1. the gas-phase reaction Pt(CO)3(PF3) → Pt(CO)2(PF3) + CO: a collision-limit estimate on ωB97M(2)//PBE0-D3(BJ) (remark: not checked against measurements) common logarithm of an upper bound on the high-pressure-limit rate constant in s⁻¹ at 200 °C 10.4, common logarithm of an upper bound on the high-pressure-limit rate constant in s⁻¹ at 300 °C 11.8